Formula  Space group  Method  Result
hexagonal Ir$_3$AcGe$_2$  P6/mmm, no. 191  DFT (r2SCAN)  λ at the reflectance dip 420 nm; dip reflectance 37 %
monoclinic OsTl$_2$Br$_2$Cl$_4$  C2/m, no. 12  r2SCAN+rVV10  effective hole mass along a direction 5° from the a axis 2.4 m_e; hole mass along the b-axis 2.9 m_e; hole effective mass m$_h$* at 5° from the (001) normal 24 m_e
orthorhombic SnSrBa$_2$O  Imma, no. 74  r2SCAN+rVV10  average QTAIM charge of Ba 1.20 e; average QTAIM charge of Sr 1.35 e; average QTAIM charge of Sn -2.24 e; average QTAIM charge of O -1.51 e
NiPt  P2/m  DFT (r2SCAN)  second-order elastic constant C$_{11}$ 380 GPa; second-order elastic constant C$_{12}$ 144 GPa; second-order elastic constant C$_{13}$ 141 GPa; second-order elastic constant C$_{22}$ 388 GPa; second-order elastic constant C$_{23}$ 161 GPa; second-order elastic constant C$_{33}$ 347 GPa
monoclinic Cu$_3$YSi$_2$  C2/m, no. 12  DFT (r2SCAN)  mean Bader basin volume V$_{Bader}$ of Y 15.3 Å3; mean Bader basin volume V$_{Bader}$ of Cu 13.3 Å3; mean Bader basin volume V$_{Bader}$ of Si 17.8 Å3
tetragonal InCuGeSe$_4$  I-4, no. 82  r2SCAN+rVV10  bulk modulus 40 GPa
orthorhombic CrCa$_3$N$_4$  Pmn2$_1$, no. 31  hybrid DFT (HSE06)  calculated band gap E$_g$ 2.82 eV
triclinic MoV$_2$SiO$_6$  P1, no. 1  r2SCAN+U  DOS effective mass m$_d$* of the conduction band 4.8 m_e; effective density of states at the conduction band edge at room temperature 2.7e+20 per cm³; energy difference from the first conduction band to the next with the same spin 1.60 eV; spin splitting between the conduction band edges 1.25 eV; effective hole mass 4.4 m_e; m*$_{DOS}$,h 3.0 m_e
orthorhombic NpCuLiO$_4$  Imma, no. 74  hybrid DFT (HSE06)  calculated band gap E$_g$ 0.90 eV
triclinic C$_{15}$H$_{13}$ClNO$_2$PSe  P-1, no. 2  r2SCAN+rVV10  Cl 3p orbital occupancy per atom 5.1; VBM-referenced center of mass of the occupied Cl 3p partial DOS -2.55 eV
hexagonal Y6MnAs2  P-62m, hexagonal  r2SCAN+rVV10  atomic volume 25.5 Å³ per atom
K2O2  Cmce  DFT (r2SCAN)  bulk modulus 37 GPa
monoclinic MoScSr$_2$O$_6$  P2$_1$/c, no. 14  r2SCAN+U  band-gap shift per unit pressure -4.7 meV/GPa; calculated volume deformation potential of the band gap a$_V$ 0.75 eV; slope of ln(magnetic moment) vs. ln(volume) 0.39; inverse volume compressibility 160 GPa
orthorhombic IrCoMn$_6$  Amm2, no. 38  DFT (r2SCAN)  Mn 3d orbital occupancy per atom 5.6; occupied Mn 3d band centre relative to E$_F$ -3.20 eV; Co 3d orbital occupancy per atom 7.9; occupied Co 3d band centre relative to E$_F$ -2.08 eV; Ir 5d orbital occupancy per atom 8.2; occupied Ir 5d band centre relative to E$_F$ -3.29 eV
monoclinic TiUK$_2$Te$_4$  P2/m, no. 10  r2SCAN+rVV10 shifted to the HSE06 gap  refractive index along the b axis at 589 nm 1.98; a-axis refractive index at 589 nm 1.95; n(589 nm, E ⊥ ab) 2.52
tetragonal Na$_2$Cs$_3$I$_3$Br$_2$  I4/mmm, no. 139  r2SCAN+rVV10  DOS effective mass m$_d$* of the conduction band 0.35 m_e; effective density of states at the conduction band edge at room temperature 5.2e+18 per cm³; energy of the next conduction band above the lowest one 0.50 eV; effective hole mass 2.5 m_e; m*$_{DOS}$,h 5.1 m_e; hole effective density of states (Nv) at room temperature 2.9e+20 per cm³
tetragonal Al$_4$GaV$_4$  I4/mmm, no. 139  DFT (r2SCAN)  bulk modulus 110 GPa
cubic SnRu$_6$Y$_{12}$  Im-3, no. 204  DFT (r2SCAN)  net spin moment 0.10 μ_B/atom
CaCu3Sn4O12  Im-3  DFT (r2SCAN)  bulk modulus 201 GPa
Na2AgF6  P21/c  DFT (r2SCAN)  band-gap shift per unit pressure 31.2 meV/GPa; calculated volume deformation potential of the band gap a$_V$ -0.62 eV; calculated change in the smallest direct energy gap per unit volumetric strain -0.62 eV; slope of ln(magnetic moment) vs. ln(volume) 0.05; inverse volume compressibility 19.8 GPa
Sc2Co5CuB2  P4/mbm  DFT (r2SCAN)  density of states at the Fermi energy 0.46 per eV per atom
monoclinic ZrCdNa$_2$S$_4$  P2/m, no. 10  DFT (r2SCAN)  DOS effective mass m$_d$* of the conduction band 1.3 m_e; effective density of states at the conduction band edge at room temperature 3.8e+19 per cm³; energy of the next conduction band above the lowest one 1.07 eV; effective hole mass 0.75 m_e; m*$_{DOS}$,h 1.7 m_e; hole effective density of states (Nv) at room temperature 5.4e+19 per cm³
C13H14N2O5S  P-1  hybrid DFT (HSE06)  calculated E$_g$ (direct) 3.39 eV; calculated SOC-corrected band gap 3.37 eV
cubic Ru$_6$Sc$_2$BC  Fm-3m, no. 225  DFT (r2SCAN)  formation energy per atom -0.32 eV per atom
monoclinic C$_{14}$H$_{19}$NO$_4$  P2$_1$, no. 4  r2SCAN+rVV10  atomic volume 8.7 Å³ per atom
triclinic C$_{14}$H$_{32}$Cl$_8$Fe$_2$N$_4$O$_6$  P-1, no. 2  r2SCAN+rVV10  C 2p orbital occupancy per atom 2.8; VBM-referenced center of mass of the occupied C 2p partial DOS -5.52 eV; O 2p orbital occupancy per atom 4.8; VBM-referenced center of mass of the occupied O 2p partial DOS -4.25 eV; Cl 3p orbital occupancy per atom 5.6; VBM-referenced center of mass of the occupied Cl 3p partial DOS -1.45 eV
orthorhombic RhBiTe  Pmn2$_1$, no. 31  DFT (r2SCAN)  density of states at the Fermi energy 0.22 per eV per atom
rhombohedral Mn$_3$VP$_6$O$_{24}$  R3, no. 146  r2SCAN+U  density of states at the Fermi energy 0.39 per eV per atom
monoclinic AuAc$_2$P$_2$O  C2/m, no. 12  DFT (r2SCAN)  splitting of the top two valence bands 0.44 eV
triclinic MnCo$_2$O$_6$  P-1, no. 2  r2SCAN+U+rVV10  average spin moment m$_s$ per Co site including the moments it induces 1 μB; average spin moment m$_s$ per Mn site including the moments it induces 3 μB
trigonal In$_4$Rb$_2$O$_7$  P-31m, no. 162  DFT (r2SCAN)  valence-band hole effective mass within the ab plane 2.9 m_e; c-axis hole mass m$_h$,c 5.0 m_e
Cs4Rb3NaF8  R-3m  DFT (r2SCAN)  E$_{hull}$ 54 meV/atom; cohesive energy E$_c$ 3.64 eV per atom; ρ$_{calc}$ 4.26 g/cc